DFT results

Q: What does HSE06 hybrid DFT give for ordered Sn2Mg0.5Zn0.5O3 (Pm)?
A: The median optical transition energy is 4.990 eV and the mixing energy relative to Sn2ZnO3 and Sn2MgO3 in the Pmn21 structure is 0.815 meV atom⁻¹.

Task: estimate the r2SCAN meta-GGA result for a germanium-for-aluminum substitution (site 2 of 4) in In2Al4As5Sb (P3m1) (on 1 of 16 sublattice sites) (remark: doubtful: the moment doesn't fit the electron count, so bands are partly filled on this k-mesh).
Answer: computed E_LUMO − E_HOMO 0.000 eV

Q: What does rVV10 give for Hf3Ti2S5Se5 (Cm)?
A: The average volume per atom is 23.2 Å^3/atom.

Task: estimate the r2SCAN+SOC result for ordered InP0.2As0.4Sb0.4 (Imm2).
Answer: E_form -0.31 eV/atom

Task: estimate the r2SCAN meta-GGA result for the (110) surface plane of ZrAgAl (Cmcm) (film thickness 9.1 Å).
Answer: mean nearest-neighbor separation 2.708 Å, slab thickness between the outermost nuclei 8.282 Å and minimum distance between any two atoms 2.578 Å

Task: estimate the r2SCAN meta-GGA result for a neutral titanium vacancy (site 2 of 2) in NbTi3O8 (Immm) (pure-element reservoirs, 36-atom supercell).
Answer: formation energy E_f 7.08 eV

Task: estimate the DFT (PBEsol) result for a silver-for-gold substitution (5-fold site) in La2PdAu3Ge4 (P4mm) (on 1 of 12 sublattice sites).
Answer: density of states N(E) averaged over approximately E_F ± 0.4 eV 0.388 states/eV per atom

Task: estimate the HSE06 hybrid DFT result for In7N2PAs4 (Imm2).
Answer: computed E_LUMO − E_HOMO 0.047 eV

Task: estimate the r2SCAN meta-GGA result for the (110) surface of AuSn4Sb3 (Pmn21) (12.0 Å film).
Answer: computed lowest direct bandgap 0.389 eV

Q: What does r2SCAN meta-GGA give for MgLaNi2P2 (P-3m1)?
A: The unit-cell edge length a is 3.975 Å and the cell length c is 7.019 Å.

Q: What does TM give for a tin-for-aluminum substitution (next to 2 Ni and 6 Ru) in Ru6NiAl7 (R-3) (on 1 of 14 sublattice sites)?
A: The density of states N(E) averaged over approximately E_F ± 0.4 eV is 0.653 states/eV per atom.

Q: What does PET-OMat-S+D3(BJ) (machine-learned potential) give for a sheet of PbCdI4 (C2/m) (1 layer)?
A: The E_form is -0.82 eV/atom.

Q: What does HSEsol give for a neutral iridium vacancy in Mg4IrRh3 (R-3m) (32 atoms/cell)?
A: The density of states N(E) averaged over approximately E_F ± 0.4 eV is 0.407 states/eV per atom.

Q: What does r2SCAN meta-GGA give for the (001) surface of KAuS3 (C2/c) (3.4 Å film)?
A: The conduction band minimum below the vacuum level is 2.67 eV.

Q: What does HSE06 hybrid DFT give for the (101) surface of Ta2Ge (I4/mcm) (4.0 Å film)?
A: The density of states N(E) averaged over approximately E_F ± 0.2 eV is 0.564 states/eV per atom.

Q: What does HSE06 hybrid DFT give for the (10-10) surface plane of Sc2HfB6 (P6/mmm) (film thickness 9.4 Å)?
A: The density of states N(E) averaged over approximately E_F ± 0.2 eV is 0.213 states/eV per atom.